{"formula": "NiAl", "sg": "#221", "case": "one-dimensional strain normal to (110), laterally clamped", "xc": "DFT (PBEsol)", "remark": "past the first instability in r2SCAN", "tensile Cauchy stress σ at a strain of 12% [GPa]": 24.2, "tensile Cauchy stress σ at a strain of 15% [GPa]": 26.7, "tensile Cauchy stress σ at a strain of 18% [GPa]": 28.2, "tensile Cauchy stress σ at a strain of 21% [GPa]": 28.9, "tensile Cauchy stress σ at a strain of 24% [GPa]": 28.5, "tensile Cauchy stress σ at a strain of 27% [GPa]": 27.4}